Computed values

At the r2SCAN level, platinum dialuminide in Fm-3m (CaF2 prototype, tensile axis ∥ [100], constant hydrostatic P = 8 GPa, other σij relaxed, σ = ε = 0 under pressure alone) (remark: not checked against measurements; approximate; only a few wavevectors were tested) shows a true stress at the first instability (an elastic one) of 6.74 GPa and an engineering tensile strain at the first instability of 7.6 %.